tetragonal LaZnSi in #109
functional: OFR2
DOS near EF (about ±0.2 eV): 0.694 states/eV per atom

rhombohedral Zr6Mn7(10-11) surface in #166, 12.5-Å-thick slab
functional: HISS
DOS near EF (about ±0.2 eV): 0.564 states/eV per atom

Nb2MoZn in P4/mmm, (110) surface, 9.2 Å film
functional: rev-vdW-DF2
DOS near EF (about ±0.2 eV): 0.808 states/eV per atom

trigonal Ca2Ag6Zn(0001) surface in #164, 12.1-Å-thick slab
functional: DFT-PBEsol
remark: doubtful
DOS near EF (about ±0.2 eV): 0.323 states/eV per atom

tetragonal Ba4AsP(101) surface in #123, 13.2-Å-thick slab
functional: DFT-PBEsol
DOS near EF (about ±0.2 eV): 0.885 states/eV per atom

tetragonal WRu4Al3(100) surface in #139, 10.6-Å-thick slab
functional: BEEF-vdW
DOS near EF (about ±0.2 eV): 0.578 states/eV per atom

hexagonal Mg2PdGa3(10-10) surface in #194, 9.0-Å-thick slab
functional: DFT-HSE06
DOS near EF (about ±0.2 eV): 0.306 states/eV per atom

orthorhombic Ru3GaAl2(010) surface in #65, 12.6-Å-thick slab
functional: DFT (LDA)
DOS near EF (about ±0.2 eV): 0.987 states/eV per atom

Co2CuAl3 in P4/mmm
functional: WC
DOS near EF (about ±0.2 eV): 0.397 states/eV per atom

orthorhombic MoCoGe(001) surface in #62, 13.9-Å-thick slab
functional: DFT-r2SCAN
DOS near EF (about ±0.2 eV): 0.832 states/eV per atom

hexagonal Hf2GaN(10-10) surface in #194, 5.5-Å-thick slab
functional: rev-vdW-DF2
DOS near EF (about ±0.2 eV): 0.436 states/eV per atom

orthorhombic Ta3Pd(010) surface in #65, 11.0-Å-thick slab
functional: DFT-r2SCAN
DOS near EF (about ±0.2 eV): 0.932 states/eV per atom

tetragonal Ni2HfGe2(100) surface in #129, 7.5-Å-thick slab
functional: WC
DOS near EF (about ±0.2 eV): 0.610 states/eV per atom

tetragonal Ti5ZnSb2(100) surface in #140, 10.4-Å-thick slab
functional: DFT-PBEsol
DOS near EF (about ±0.2 eV): 1.133 states/eV per atom

Ni3Sn-type La3Al(0001) surface, 13.4-Å-thick slab
functional: DFT-HSE06
remark: doubtful
DOS near EF (about ±0.2 eV): 0.802 states/eV per atom

CoPt2Cu4 in Immm, (010) surface, 3.6 Å film
functional: DFT-PBEsol
DOS near EF (about ±0.2 eV): 0.994 states/eV per atom
spin polarization ratio near the Fermi energy: -57.28 %
largest local spin magnetic moment μ_spin: 1.998 μB

MgCu5 in R32, (10-10) surface, 6.5 Å film
functional: r²SCAN+rVV10
DOS near EF (about ±0.2 eV): 0.365 states/eV per atom

La2Ir, (10-10)-cut slab, with a thickness of about 11 Å
functional: DFT-HSE06
DOS near EF (about ±0.2 eV): 0.831 states/eV per atom

tetragonal TiRh2Sn(100) surface in #139, 8.2-Å-thick slab
functional: r²SCAN+SOC
DOS near EF (about ±0.2 eV): 0.768 states/eV per atom

Ta2WMo2 in Fmm2, (010) surface, 9.1 Å film
functional: MS0
DOS near EF (about ±0.2 eV): 0.731 states/eV per atom

orthorhombic MnNi5(010) surface in #65, 5.2-Å-thick slab
functional: DFT-PBEsol
DOS near EF (about ±0.2 eV): 1.498 states/eV per atom
spin polarization ratio near the Fermi energy: -0.92 %
largest local spin magnetic moment μ_spin: 2.657 μB

C49-TiSi2
functional: HSE12s
DOS near EF (about ±0.2 eV): 0.205 states/eV per atom

CaMgGa3 in I-4m2
functional: DFT-HSE06
DOS near EF (about ±0.2 eV): 0.198 states/eV per atom

tetragonal CaPtAuAl2(100) surface in #129, 6.4-Å-thick slab
functional: DFT-HSE06
remark: doubtful
DOS near EF (about ±0.2 eV): 0.309 states/eV per atom